Computed values

Q: What does HSE06 on r2SCAN geometries give for the 24 Ga atoms in InGaZnO4 quenched into the amorphous state at 3 K ps⁻¹ (pristine structure from quench run 8) (remark: such values missed their lab check; a learned potential made the glass)?
A: The mean absolute ⁷¹Ga quadrupolar coupling constant C_Q over all sites is 15.2 MHz, the mean absolute ⁷¹Ga quadrupolar coupling constant C_Q over the 16 sites coordinated by 4 O atoms is 16.4 MHz and the mean absolute ⁷¹Ga quadrupolar coupling constant C_Q over the 7 sites coordinated by 5 O atoms is 12.8 MHz.

Task: estimate the r2SCAN with semicore states result for the 28 Ga atoms in amorphous indium gallium zinc oxide with an atomic ratio of In:Ga:Zn = 2:2:1 (pristine structure from quench run 2) (remark: such values missed their lab check; a learned potential made the glass).
Answer: mean absolute ⁷¹Ga quadrupolar coupling constant C_Q over all sites 17.2 MHz, mean absolute ⁷¹Ga quadrupolar coupling constant C_Q over the 21 sites coordinated by 4 O atoms 18.2 MHz and mean absolute ⁷¹Ga quadrupolar coupling constant C_Q over the 7 sites coordinated by 5 O atoms 14.3 MHz